Calculated properties

dissociation of adsorbed MoO2Br2 into adsorbed MoO2Br and Br on C2H5-precovered Mo(110) (3.6 C2H5 per nm²), 1.12 nm² cell by harmonic transition-state theory on rev-vdW-DF2 (remark: this method missed its lab check on clean surfaces' barriers; the barrier may be too high, as the path starts above the reactants' lowest state; the saddle has no imaginary mode on a rigid slab; the layer rearranges into a higher form than its reference, and a lower one may exist; may be too fast, as any rise to the separated fragments isn't counted) => log10(reaction probability per collision from the gas) at 300 °C, site blocking by the layer ignored 0.0